monoclinic Zr6CN5 (space group C2/m) by PBEsol -> average of the 6 shortest interatomic distances from the Zr site 2.288 Å
monoclinic ZrTaNb2N4 (space group P2/m), at 2.5 gigapascals by PBE (remark: doubtful) -> average of the 6 shortest interatomic distances from the Zr site 2.241 Å
monoclinic Zr3VS8 (space group P2/m) by PBE+D3(BJ) -> average of the 6 shortest interatomic distances from the Zr site 2.539 Å
monoclinic ZrPtSe4 (space group P21/m) by rev-vdW-DF2 -> average of the 6 shortest interatomic distances from the Zr site 2.695 Å
monoclinic ordered CrHf0.5Zr0.5N2 (space group P2/m) by PBE -> average of the 6 shortest interatomic distances from the Zr site 2.241 Å
monoclinic ordered ZrSe0.75Te1.25 (space group Pm) by rev-vdW-DF2 -> average of the 6 shortest interatomic distances from the Zr site 2.845 Å
monoclinic ZrGeSi2O8 (space group Pm) by PBEsol -> average of the 6 shortest interatomic distances from the Zr site 2.056 Å
monoclinic ordered Hf0.25Zr0.75O2 (space group C2/m) by PBE -> average of the 6 shortest interatomic distances from the Zr site 2.117 Å
hexagonal ZrNb5N6 (space group P-6m2) by PBEsol (remark: doubtful) -> average of the 6 shortest interatomic distances from the Zr site 2.250 Å
monoclinic ZrMo3N4 (space group P2/m) by PBE -> average of the 6 shortest interatomic distances from the Zr site 2.261 Å
monoclinic ordered SrHf0.5Zr0.5O3 (space group C2/m) by r²SCAN -> average of the 6 shortest interatomic distances from the Zr site 2.097 Å
monoclinic ordered Hf0.2Zr0.8N (space group C2/m) by PBEsol -> average of the 6 shortest interatomic distances from the Zr site 2.280 Å
HfZr2SnS8 (space group C2/m) by PBE -> average of the 6 shortest interatomic distances from the Zr site 2.584 Å
monoclinic ordered ZrS0.25Se1.5Te0.25 (space group Pm) by PBE+D3(BJ) -> average of the 6 shortest interatomic distances from the Zr site 2.714 Å
monoclinic ordered Zr0.5Ti0.5N (space group C2) by PBEsol -> average of the 6 shortest interatomic distances from the Zr site 2.228 Å
TiZrTe4 (space group P2/m) by rev-vdW-DF2 -> average of the 6 shortest interatomic distances from the Zr site 2.881 Å